First-principles data

IrNi2Te6 (No. 162) by r²SCAN+rVV10 → mean Bader charge (Ni) 0.07 e, mean Bader charge (Ir) -0.42 e, mean Bader charge (Te) 0.05 e
hafnium pyrophosphate (No. 2) by DFT (r2SCAN) → mean Bader charge (Hf) 2.87 e, mean Bader charge (P) 3.91 e, mean Bader charge (O) -1.53 e
CaLa5N6 (No. 12) by DFT (r2SCAN) → mean Bader charge (Ca) 1.47 e, mean Bader charge (La) 1.81 e, mean Bader charge (N) -1.76 e
AlGe2Sc2 (No. 71) by DFT (r2SCAN) → mean Bader charge (Sc) 1.48 e, mean Bader charge (Al) 0.83 e, mean Bader charge (Ge) -1.90 e
Ba4Br2Si3 (No. 14) by r²SCAN+rVV10 → mean Bader charge (Ba) 1.26 e, mean Bader charge (Si) -1.14 e, mean Bader charge (Br) -0.81 e
Ac4CuLiO8 (No. 65) by DFT (r2SCAN) → mean Bader charge (Li) 0.92 e, mean Bader charge (Cu) 1.14 e, mean Bader charge (Ac) 2.23 e, mean Bader charge (O) -1.37 e
Ni5Sc (No. 65) by DFT (r2SCAN) → mean Bader charge (Sc) 1.51 e, mean Bader charge (Ni) -0.30 e
CaReN2 (P4/mmm) by DFT (r2SCAN) → mean Bader charge (Ca) 1.48 e, mean Bader charge (Re) 1.43 e, mean Bader charge (N) -1.46 e
Nb14SbTa (No. 123) by DFT (r2SCAN) → mean Bader charge (Ta) -0.09 e, mean Bader charge (Nb) 0.09 e, mean Bader charge (Sb) -1.14 e
AgPuRbS3 (No. 63) by r²SCAN+rVV10 → mean Bader charge (Rb) 0.83 e, mean Bader charge (Ag) 0.29 e, mean Bader charge (Pu) 1.92 e, mean Bader charge (S) -1.01 e
Y2TiVO6 (P21/c) by r²SCAN+U → mean Bader charge (Y) 2.22 e, mean Bader charge (Ti) 2.32 e, mean Bader charge (V) 1.58 e, mean Bader charge (O) -1.39 e
Rb2CaCd2Te4 (C2/m) by r²SCAN+rVV10 → mean Bader charge (Rb) 0.80 e, mean Bader charge (Ca) 1.48 e, mean Bader charge (Cd) 0.53 e, mean Bader charge (Te) -1.03 e
YPd4AuAl2 (I4/mmm) by DFT (r2SCAN) → mean Bader charge (Y) 1.78 e, mean Bader charge (Pd) -1.20 e, mean Bader charge (Au) -0.78 e, mean Bader charge (Al) 1.91 e
O39Sr16V12 (No. 1) by r²SCAN+U → mean Bader charge (Sr) 1.61 e, mean Bader charge (V) 2.14 e, mean Bader charge (O) -1.32 e
Ra3USe7 (Imm2) by r²SCAN+rVV10 → mean Bader charge (Ra) 1.48 e, mean Bader charge (U) 2.00 e, mean Bader charge (Se) -0.92 e
CaRh2Al2 (P4/nmm) by DFT (r2SCAN) → mean Bader charge (Ca) 1.43 e, mean Bader charge (Rh) -2.40 e, mean Bader charge (Al) 1.68 e
Pd4Cu3Al (I4/mmm) by DFT (r2SCAN) → mean Bader charge (Pd) -0.64 e, mean Bader charge (Cu) 0.21 e, mean Bader charge (Al) 1.92 e
CaRh3 (No. 12) by DFT (r2SCAN) → mean Bader charge (Ca) 1.37 e, mean Bader charge (Rh) -0.46 e
INiO6Rb (No. 149) by DFT (r2SCAN) → mean Bader charge (Rb) 0.92 e, mean Bader charge (Ni) 1.57 e, mean Bader charge (I) 3.57 e, mean Bader charge (O) -1.01 e
Au2In3Sc3 (No. 189) by DFT (r2SCAN) → mean Bader charge (Sc) 1.57 e, mean Bader charge (Au) -1.70 e, mean Bader charge (In) -0.44 e
Ge10Sc11 (No. 139) by DFT (r2SCAN) → mean Bader charge (Sc) 1.50 e, mean Bader charge (Ge) -1.65 e
CaGaGe5Mn6 (No. 187) by DFT (r2SCAN) → mean Bader charge (Ca) 1.34 e, mean Bader charge (Mn) 0.37 e, mean Bader charge (Ga) -0.15 e, mean Bader charge (Ge) -0.68 e
Ga4Pd2Pt2Sr3 (No. 164) by DFT (r2SCAN) → mean Bader charge (Sr) 1.40 e, mean Bader charge (Pd) -1.01 e, mean Bader charge (Pt) -1.53 e, mean Bader charge (Ga) 0.22 e
Ag3Ca3P (No. 63) by DFT (r2SCAN) → mean Bader charge (Ca) 1.40 e, mean Bader charge (Ag) -0.68 e, mean Bader charge (P) -2.15 e
AgF5Li (No. 82) by DFT (r2SCAN) → mean Bader charge (Li) 0.92 e, mean Bader charge (Ag) 1.84 e, mean Bader charge (F) -0.55 e
Cs2Se3V (No. 63) by r²SCAN+rVV10 → mean Bader charge (Cs) 0.79 e, mean Bader charge (V) 1.44 e, mean Bader charge (Se) -1.01 e
CeYZn2As2O2 (P4mm) by DFT (r2SCAN) → mean Bader charge (Ce) 1.99 e, mean Bader charge (Y) 2.15 e, mean Bader charge (Zn) 0.51 e, mean Bader charge (As) -1.21 e, mean Bader charge (O) -1.38 e
Cu6GeIn (No. 25) by DFT (r2SCAN) → mean Bader charge (Cu) -0.04 e, mean Bader charge (In) 0.36 e, mean Bader charge (Ge) -0.10 e
AuCs4I3 (No. 65) by r²SCAN+rVV10 → mean Bader charge (Cs) 0.81 e, mean Bader charge (Au) -0.80 e, mean Bader charge (I) -0.81 e
NaNiPu2S4 (No. 63) by DFT (r2SCAN) → mean Bader charge (Na) 0.90 e, mean Bader charge (Ni) 0.43 e, mean Bader charge (Pu) 1.75 e, mean Bader charge (S) -1.21 e
MgPd5 (No. 65) by DFT (r2SCAN) → mean Bader charge (Mg) 1.62 e, mean Bader charge (Pd) -0.32 e
B4Co11Dy3 (No. 191) by DFT (r2SCAN) → mean Bader charge (Dy) 1.52 e, mean Bader charge (Co) -0.23 e, mean Bader charge (B) -0.50 e